DFT results

| Compound | Functional | Remark | Result |
|---|---|---|---|
| GaN/amorphous Ti$_{0.9}$Sn$_{0.1}$O$_{2}$ interface | dielectric-dependent PBE0 | a learned potential made the glass | calculated forbidden gap width of the dielectric 4.691 eV |
| In(001) grown on AlP(110) | r2SCAN+rVV10 | this method failed a lab check: work of separation | work of separation (WoS) 0.86 J m-2 |
| Sc$_{2}$Se$_{3}$(001)/InOF(100) junction | r2SCAN+rVV10 with HSE06 band edges | - | valence band offset (Sc$_{2}$Se$_{3}$ relative to InOF) 3.25 eV; conduction band offset (Sc$_{2}$Se$_{3}$ relative to InOF) 1.36 eV |
| SrMg$_{2}$Bi$_{2}$(0001)/YOF(0001) junction | r2SCAN+rVV10 with HSE06 band edges | - | valence band offset (SrMg$_{2}$Bi$_{2}$ relative to YOF) 5.00 eV; conduction band offset (SrMg$_{2}$Bi$_{2}$ relative to YOF) -1.10 eV |
| Pd$_{2}$Si(10$\bar{1}$0) grown on InGaSb$_{2}$(100) [zincblende (110)] | r2SCAN+rVV10 | this method failed a lab check: work of separation | work of separation (WoS) 1.55 J m-2 |
| CaAg(010) grown on SrSn(010) | r2SCAN+rVV10 | - | work of separation (WoS) 0.93 J m-2; minimum interfacial distance 3.27 Å; work function difference (CaAg minus SrSn) 0.91 eV |
| Mo$_{2}$C(101) grown on cubic ZrO$_{2}$(111) | r2SCAN+rVV10 | - | minimum interfacial distance 2.06 Å; potential step due to the interface dipole 0.01 eV |
| monolayer PtTeS stacked on monolayer phosphorene | r2SCAN+rVV10 with HSE06 band edges | unreliable, as it has next to no gap | conduction band offset (PtTeS relative to phosphorene) -1.153 eV |